Computed values

## HgCd5O6 (C2/m), interstitial Si
r2SCAN results
Si–host binding energy for a single guest atom: 2.01 eV
volume change on inserting one Si atom: 55.6 Å^3
total magnetic moment of the cell with one extra Si atom relative to the pristine cell: 0.00 μ_B

## Hf3C2N (P-3m1), Si interstitial defect (Si_i)
r2SCAN results
remark: with one N atom pushed out of its site
Si–host binding energy for a single guest atom: -7.20 eV
volume change on inserting one Si atom: 22.5 Å^3

## Hg2ZnTe3 (Cc), Si interstitial defect (Si_i)
r2SCAN+rVV10 results
remark: with the framework broken
Si–host binding energy for a single guest atom: -2.25 eV

## NbGeSb (P4/nmm), Si interstitial defect (Si_i)
r2SCAN results
Si–host binding energy for a single guest atom: -4.57 eV
volume change on inserting one Si atom: 20.4 Å^3
total magnetic moment of the cell with one extra Si atom relative to the pristine cell: 0.00 μ_B

## Ba3CaRu2O9 (P63/mmc), interstitial Si
r2SCAN results
Si–host binding energy for a single guest atom: 0.47 eV
volume change on inserting one Si atom: 27.4 Å^3
total magnetic moment of the cell with one extra Si atom relative to the pristine cell: 0.00 μ_B

## MgZr4N5 (I4/m), Si interstitial defect (Si_i)
r2SCAN results
remark: with one N atom pushed out of its site
Si–host binding energy for a single guest atom: -7.17 eV
volume change on inserting one Si atom: 23.5 Å^3

## CoCN2 (cobalt carbodiimide) (P63/mmc), Si interstitial defect (Si_i)
r2SCAN results
remark: with the framework broken
Si–host binding energy for a single guest atom: -1.55 eV

## Hf4SiN3 (P63/mmc), native Si interstitial (Si_i)
r2SCAN results
remark: with the framework broken
Si–host binding energy for a single guest atom: -0.44 eV